First-principles data

HSEsol predicts that GeNb2O6 [No. 9] has a calculated largest energy gap near the Fermi level of 2.727 eV, a calculated ε(lowest unoccupied) − ε(highest occupied) of 2.727 eV, a G_Hill of 65.03 GPa, an E_Hill of 164.4 GPa and a polycrystalline Poisson's ratio ν (Hill average) of 0.264.
GGA-PBEsol gives a neutral O self-interstitial in barium iron tantalate (Ba2FeTaO6) [No. 123] (supercell size: 30 atoms) (remark: not the ground state) a DOS within ~0.4 eV of EF of 0.202 states/eV per atom, a spin polarisation near the Fermi level of -45.28 %, a total magnetic moment per cell of 11.89 μB and a largest atomic spin magnetic moment of 3.271 μB.
rVV10 gives Ta5Te2 (tantalum telluride) [No. 139] (remark: without LO-TO splitting) a highest phonon wavenumber at q = 0 (without LO–TO splitting) of 173 cm^-1.
rVV10 gives a substitutional I impurity at the Se site (next to 6 Bi) in Bi5SbSe2Te7 [No. 1] (substituted fraction x = 1/4) (remark: doubtful) an energy of substitution of 0.06 eV.
r²SCAN+SOC predicts that a (100) slab of ZrNi5B2 (zirconium nickel boride) [No. 71] (5.1 Å thick film) (remark: doubtful: it includes the strain energy of another functional's geometry) has a surface energy γ of 2.68 J/m².
TM predicts that Ca2ZrPd9 intermetallic [No. 123] has a DOS within ~0.4 eV of EF of 0.682 states/eV per atom.
HSE predicts that a neutral vacant Te site (site 1 of 2) in PbSn2Te3 (lead tin telluride) [No. 71] (supercell size: 30 atoms) has a calculated ε(lowest unoccupied) − ε(highest occupied) of 0.000 eV.
HSE gives the (001) surface of SrGaP [Pnma] (8.7 Å film) (remark: doubtful: the k-mesh, or the interpolation on it, may be too coarse) a vacuum work function of 3.54 eV.
r²SCAN gives neutral antisite Al on the Co sublattice in CoNi2AgAl4 intermetallic [No. 123] (pure-element reservoirs, 32-atom supercell) an energy of formation of 2.24 eV.
r²SCAN gives a neutral vacant Hf site in Hf3Zr3PdSb2 (hafnium zirconium palladium antimonide) [No. 157] (supercell size: 27 atoms) a maximum atomic displacement in the host lattice of 0.257 angstrom.
GGA-PBEsol gives ZrTiPd intermetallic [No. 123] a DOS within ~0.4 eV of EF of 0.787 states/eV per atom.
HSE predicts that Li substituting for Ag in Mg3Ag2Ga9 [Immm] (16.7% Li) has a DOS within ~0.4 eV of EF of 0.263 states/eV per atom.
r²SCAN+D3(BJ) predicts that a substitutional Ge impurity at the Sn site in Pt2S4Se2Sn [No. 156] (substituted fraction x = 1/4) has an energy of substitution of 0.75 eV.
r²SCAN gives a substitutional Ga impurity at the Te site in rubidium hexachlorotellurate (Rb2TeCl6) [No. 87] (substituted fraction x = 1/4) a lattice parameter a of 7.184 angstrom, a lattice constant c of 10.21 angstrom, an avg. dopant–NN distance (6 neighbors) of 2.384 angstrom and a per-atom volume change ΔV/V0 of -3.436 %.
r²SCAN predicts that AsKO6Se [No. 149] has an effective mass of electrons of 0.63 m_0.
optB88-vdW predicts that a substitutional Ga impurity at the Pb site in PbSi3 (lead silicide) [No. 115] (substituted fraction x = 1/8) has a DOS within ~0.4 eV of EF of 0.207 states/eV per atom.
r²SCAN+rVV10 gives a neutral vacant Ni site (site 4 of 5) in Ni5Cu7 intermetallic [No. 25] (48-atom supercell, Ni-rich conditions) (remark: doubtful: it includes the strain energy of another functional's geometry) an energy of formation of 1.66 eV.
r²SCAN gives iron tetraboride (FeB4) [No. 194] (remark: doubtful) a largest atomic spin magnetic moment of 1.331 μB.
GGA-PBEsol gives a (010) slab of Y5TiN6 (yttrium titanium nitride) [No. 12] (10.1 Å thick film) a DOS within ~0.2 eV of EF of 0.269 states/eV per atom.
BEEF-vdW predicts that the orthorhombic cobalt diselenide(010) surface [No. 58] (11.4 Å thick film) has a vacuum work function of 5.42 eV.
GGA-PBEsol predicts that a substitutional Ga impurity at the Sn site in HfNi6Sn intermetallic [No. 123] (substituted fraction x = 1/4) (remark: doubtful: the average over energy may be far from the value at the Fermi level itself, and can even change the other way) has a DOS within ~0.4 eV of EF of 0.658 states/eV per atom.
r²SCAN+D3(BJ) predicts that a substitutional Ag impurity at the Sn site (10-fold site) in Pt2Sn3 intermetallic [No. 194] (16.7% Ag doping) has a DOS within ~0.4 eV of EF of 0.320 states/eV per atom.
DFT-LDA gives the BLiMgN2(100) surface [No. 119] (3.8 Å thick film) an electron affinity of 2.49 eV.
rev-vdW-DF2 predicts that a substitutional Bi impurity at the Te site in Mo2ReS5Te [No. 8] (substituted fraction x = 1/4) has a DOS within ~0.4 eV of EF of 0.281 states/eV per atom.